Calculated properties

We ran r2SCAN on NaAg2GaF6 in P21/c and found that its modulus of rigidity (G) is 22 GPa and its E is 58 GPa.
When NbSb6O12 in R-3 is calculated with r2SCAN, the modulus of rigidity (G) is 13 GPa and the E is 34 GPa.
We ran r²SCAN+U on TiMnNiO4 in P4322 and found that its modulus of rigidity (G) is 55 GPa and its E is 150 GPa.
We ran r²SCAN+U on GdCu2O4 in C2/c and found that its modulus of rigidity (G) is 67 GPa and its E is 178 GPa.
We ran r2SCAN on Be2Ni in I4/mmm and found that its modulus of rigidity (G) is 126 GPa and its E is 302 GPa.
When Sc5SbTe5 in Cm is calculated with r2SCAN, the modulus of rigidity (G) is 36 GPa and the E is 88 GPa.
When Zn3In2O6 in R3m is calculated with r2SCAN, the modulus of rigidity (G) is 48 GPa and the E is 131 GPa.
We ran r²SCAN+U on MgCuP2O7 in P21/c and found that its modulus of rigidity (G) is 66 GPa and its E is 168 GPa.